DFT results

At the RPBE//rev-vdW-DF2 level, the H-elimination step cyclo[CCHCH2CH2CHCHCH2CH]* → cyclo[CCH2CH2CHCCHCH2CH]* + H* on an Pt(111) slab shows an activation energy from the adsorbed reactant of 0.68 eV.